Compound & Symmetry & Case & Method & Result \\
\hline
tetragonal ordered Zr0.5Ti0.5Se2 & P-4m2, no. 115 & - & r2SCAN & density 5.513 g/cm³; mean distance to the nearest neighbour 2.621 Å; lattice constant a 4.547 Å; lattice constant c 6.627 Å; mean distance from the Se site to its 2 nearest neighbours 2.621 Å \\
trigonal BiSbSe2 & P3m1, no. 156 & at the lattice parameters of BiSbTe2 & PBE+D3(BJ) & density of states within about 0.4 eV of the Fermi level 0.137 states/eV per atom \\